Q: What does r2SCAN+rVV10 give for HgSnSeTe [P4/mmm]?
A: The ΔH_f is -0.24 eV atom⁻¹.

Q: What does r2SCAN+rVV10 give for HgSnS [Cmcm] (under an applied pressure of 2 GPa)?
A: The lattice parameter a is 3.761 Å, the cell length b is 13.56 Å, the lattice parameter c is 5.816 Å, the calculated density is 7.869 g cm⁻³, the mean NN distance is 2.695 Å and the shortest Hg–neighbor distance in the first coordination shell is 2.908 Å.

Task: estimate the DFT-r2SCAN result for Sr2Pt3AuGa4 [P-4m2].
Answer: calculated density 10.14 g cm⁻³, mean NN distance 2.704 Å, lattice parameter a 4.482 Å, lattice parameter c 10.07 Å and avg. 1NN shell distance (Ga site) 2.566 Å

Task: estimate the HSE06+D3(BJ) result for NpO2F2 [R-3m] (ε_[11-20] = +3%, uniaxial).
Answer: calculated E_g 3.44 eV